compound, space group, system, method, energy relative to the P-4m2 order [meV/atom]
TiSi3O8, P-4m2, Pmm2 configuration, RPBE, 0.000